First-principles data

We ran HSE06 on Li4SrSi2S2 (P-3m1) and found that its theoretical band gap is 1.3 eV.
When Na2ZnB2O5 (P-1) is calculated with HSE06, the theoretical band gap is 5.4 eV.
We ran HSE06 on Cs3Sn2Cl7 (I4/mmm) and found that its theoretical band gap is 1.8 eV.
We ran HSE06 on Ca3Ge7Si5O27 (P1) and found that its theoretical band gap is 5.5 eV.